Computed values

Y<sub>2</sub>O<sub>3</sub>(111) (bixbyite, hydroxylated, bridging OH: 3.1 nm⁻²), surface Y atom (bonded to 5 O, and to S of the adsorbate; 1.5 Å below the adsorbate-free surface's top heavy atom; one of 3 alike) beside the adsorbed product of the step OH* + EtSH → SEt* + H2O, 0.52 nm⁻² coverage
functional: r2SCAN on r2SCAN+rVV10 geometries
remark: the product may have lower forms
ground-state Bader charge of Y: 2.18 e
QTAIM charge of Y in the presence of the core hole, including the hole's charge: 2.47 e
initial-state Y 3d5/2 CLS range over like atoms (max − min): 0.14 eV